According to scalar-relativistic CCSD(T), a pair of neutral Kr and Xe atoms in vacuum (unrestricted formalism, lowest electronic state obtained) (remark: unlike r2SCAN's) has a net number of unpaired spins at a separation of 1.3 Å of 0.00.

According to scalar-relativistic r2SCAN, a pair of neutral K and Ca atoms in vacuum (unrestricted formalism, lowest electronic state obtained) has a net number of unpaired spins at a separation of 0.2 Å of 3, a net number of unpaired spins at a separation of 0.25 Å of 3, a net number of unpaired spins at a separation of 0.3 Å of 1, a net number of unpaired spins at a separation of 0.35 Å of 1, a net number of unpaired spins at a separation of 0.4 Å of 1 and a net number of unpaired spins at a separation of 0.5 Å of 3.

According to scalar-relativistic ωB97M-V, a pair of neutral In and Cs atoms in vacuum (unrestricted formalism, lowest electronic state obtained) (remark: unlike r2SCAN's) has a net number of unpaired spins at a separation of 0.6 Å of 2 and a net number of unpaired spins at a separation of 0.7 Å of 4.

According to scalar-relativistic r2SCAN, a pair of neutral He and Xe atoms in vacuum (unrestricted formalism, lowest electronic state obtained) has a net number of unpaired spins at a separation of 2.2 Å of 0.00, a net number of unpaired spins at a separation of 2.4 Å of 0.00, a net number of unpaired spins at a separation of 2.6 Å of 0.00, a net number of unpaired spins at a separation of 2.8 Å of 0.00, a net number of unpaired spins at a separation of 3 Å of 0.00 and a net number of unpaired spins at a separation of 3.25 Å of 0.00.

At the scalar-relativistic CCSD(T) level, a pair of neutral Ag and Re atoms in vacuum (unrestricted formalism, lowest electronic state obtained) (remark: unlike r2SCAN's) shows a net number of unpaired spins at a separation of 1.4 Å of 2.

At the scalar-relativistic PBE0 level, a pair of neutral Te and Xe atoms in vacuum (unrestricted formalism, lowest electronic state obtained) (remark: unlike r2SCAN's) shows a net number of unpaired spins at a separation of 0.6 Å of 2 and a net number of unpaired spins at a separation of 0.9 Å of 2.

According to scalar-relativistic CCSD(T), a pair of neutral He and Y atoms in vacuum (unrestricted formalism, lowest electronic state obtained) (remark: unlike r2SCAN's) has a net number of unpaired spins at a separation of 0.1 Å of 3, a net number of unpaired spins at a separation of 0.125 Å of 3, a net number of unpaired spins at a separation of 0.2 Å of 3, a net number of unpaired spins at a separation of 0.25 Å of 3, a net number of unpaired spins at a separation of 0.7 Å of 1 and a net number of unpaired spins at a separation of 0.8 Å of 1.

According to scalar-relativistic r2SCAN, a pair of neutral Mn and Sn atoms in vacuum (unrestricted formalism, lowest electronic state obtained) (remark: spin-contaminated, so the true ground state's may differ) has a net number of unpaired spins at a separation of 2 Å of 3, a net number of unpaired spins at a separation of 2.2 Å of 3 and a net number of unpaired spins at a separation of 2.4 Å of 3.